rev-vdW-DF2 gives the band of the rock of CH3 bonded to N (mixed with the antisymmetric N-C stretch of CH3 bonded to N; the 3rd highest in wavenumber of 3 such; 6 modes per cell) at the reacting site after the step Mg-O-H* + Hf(NMe2)4 → Mg-O-Hf(NMe2)3* + HNMe2 (earlier: MgCp2 binds at O-H and loses Cp as CpH, then H2O replaces the grafted group's Cp with OH, releasing CpH) on alpha-cristobalite SiO2 (101) surface carrying 4.9 × 10¹⁴ single silanols/cm² (1.6 nm² cell) (remark: such values missed their lab check in r2SCAN+rVV10; the product may have lower forms) a harmonic freq. (intensity-weighted avg.) of 1043 cm^-1.